Simulation summary

hybrid DFT (HSE06) run on N on O's site with added H near the interface of amorphous Al2O3 on bixbyite In2O3(001), 0.1 Å into the bixbyite In2O3 from interface 1 (remark: one site in one model; includes a wider rearrangement of the stack; not checked against measurements) finished: binding energy (positive if bound) relative to interstitial H 7.3 Å into the bixbyite In2O3 (Fermi level at mid-gap of bixbyite In2O3) = 0.35 eV